La4HfTiNb2O6N6 (P1) by DFT-r2SCAN -> bulk modulus K 170 GPa
BiSnPt2HfLu (P-4m2, tetragonal) by DFT-r2SCAN -> mass density 13.07 g/cm³, signed distance to the hull of all other phases (positive above) 21 meV atom⁻¹, cohesive energy 5.67 eV atom⁻¹
Fe4VTiSi2 (P4/mmm, tetragonal) by DFT-r2SCAN -> mass density 7.03 g/cm³, signed distance to the hull of all other phases (positive above) 20 meV atom⁻¹, cohesive energy 5.09 eV atom⁻¹, electronic density of states at the Fermi level N(E_F) 0.38 per eV per atom
GaRbCs2OS2(11-1) surface (P2_1/c, monoclinic) by DFT-r2SCAN -> ionization potential 3.53 eV
Bi2Na (Cmmm, orthorhombic) by PBEsol with the coupling to phonons -> linear specific heat coefficient 5.00 mJ/(mol K²)
Zr6Hf2C3 (R-3m, rhombohedral) by DFT-r2SCAN -> degree of current spin polarization (negative when minority-spin dominated) 0.00 %, min. plasma freq. over all directions 1.87 eV, ω_p (maximum over directions) 3.42 eV, ρλ product 21.4 10⁻¹⁶ Ω m², ρ_0λ along the optimal transport axis 16.5 10⁻¹⁶ Ω m², ρλ figure of merit along the least favorable axis 51.4 10⁻¹⁶ Ω m²
Al2Mg3Si6O18 (Cccm, orthorhombic) by DFT-r2SCAN -> high-frequency dielectric constant ε_∞ 2.34, min. optical phonon freq. (Γ point) 75 cm-1, highest zone-centre vibrational frequency including the LO shift 1228 cm-1
Ti2N2ICl (Pmma), wavelength: 850, thickness: 1500, diameter: 30, bias: 3, gap: HSE06, bands: hse06 by a photodiode's simulation (drift-diffusion, with HSE06's gap and carriers and r2SCAN+rVV10's spectrum) -> QE (λ = 850 nm) 96 %, saturation photocurrent density 1997.3 A/cm²